4H-SiC (P63mc), Mg on the Si site paired with Sc on the Si site, 4H polytype, charge -1, spin 1, on the hexagonal site of Si and the quasi-cubic site of Si, about C1 symmetry
functional: PBEsol on HSE06 geometries
remark: the ground state is unsure
total carbon spin population: 1.73 electrons
total magnesium spin population: 0.07 electrons
total scandium spin population: 0.08 electrons
total silicon spin population: 0.12 electrons